Computed values

Ti₃GeO₈ (#10), (102)-oriented surface, against: GaAs by band alignment (HSE06, as a correction to r2SCAN) -> barrier height for electron injection from GaAs (HSE06) -1.19 eV, HSE06 valence band offset (hole barrier) from GaAs 3.03 eV, limiting band-offset barrier for carriers from GaAs at the most stable face (HSE06) -1.19 eV
O3-NiO₂, (0001)-oriented surface, against: GaAs by band alignment (HSE06, as a correction to r2SCAN+U) -> barrier height for electron injection from GaAs (HSE06) -2.92 eV, HSE06 valence band offset (hole barrier) from GaAs 4.28 eV, limiting band-offset barrier for carriers from GaAs at the most stable face (HSE06) -2.92 eV
inverse trirutile Cr₂WO₆ (#136), (110)-oriented surface by band alignment (HSE06, as a correction to r2SCAN) -> barrier height for electron injection from GaAs (HSE06) -1.20 eV, HSE06 valence band offset (hole barrier) from GaAs 2.67 eV, limiting band-offset barrier for carriers from GaAs at the most stable face (HSE06) -1.20 eV
PbTiO₃ (#55), (021)-oriented surface by band alignment (HSE06, as a correction to r2SCAN) (remark: about 0.3 eV more on a face of like energy; the crystal distorts in a learned potential) -> barrier height for electron injection from GaAs (HSE06) -0.03 eV, limiting band-offset barrier for carriers from GaAs at the most stable face (HSE06) -0.03 eV
orthorhombic LaScO₃ (#62), (100)-oriented surface, atoms: as cut, against: GaAs by band alignment (HSE06, as a correction to r2SCAN) -> barrier height for electron injection from GaAs (HSE06) 1.62 eV, HSE06 valence band offset (hole barrier) from GaAs 2.90 eV, HSE06 limiting barrier height for carriers from GaAs 1.62 eV
hexagonal ZnTiO₃, (0001)-oriented surface by band alignment (HSE06, as a correction to r2SCAN) -> barrier height for electron injection from GaAs (HSE06) 1.38 eV, HSE06 valence band offset (hole barrier) from GaAs 2.04 eV, limiting band-offset barrier for carriers from GaAs at the most stable face (HSE06) 1.38 eV
ZnAs (Pbca), (001) surface, against: GaAs by band alignment (HSE06, as a correction to r2SCAN+rVV10) (remark: about 0.4 eV more on a face of like energy) -> barrier height for electron injection from GaAs (HSE06) -0.06 eV
NiAsO₃ (#162), (0001)-oriented surface, against: GaAs by band alignment (HSE06, as a correction to r2SCAN+U) -> barrier height for electron injection from GaAs (HSE06) 0.96 eV, HSE06 valence band offset (hole barrier) from GaAs 1.05 eV, limiting band-offset barrier for carriers from GaAs at the most stable face (HSE06) 0.96 eV
Nd₂O₂(O₂) (#12), (111̄)-oriented surface by band alignment (HSE06, as a correction to r2SCAN) (remark: 4f levels left out) -> barrier height for electron injection from GaAs (HSE06) 2.77 eV, HSE06 valence band offset (hole barrier) from GaAs 1.04 eV, limiting band-offset barrier for carriers from GaAs at the most stable face (HSE06) 1.04 eV
HfSnO₃ (#55), (010)-oriented surface by band alignment (HSE06, as a correction to r2SCAN) -> barrier height for electron injection from GaAs (HSE06) 2.18 eV, HSE06 valence band offset (hole barrier) from GaAs -0.20 eV, limiting band-offset barrier for carriers from GaAs at the most stable face (HSE06) -0.20 eV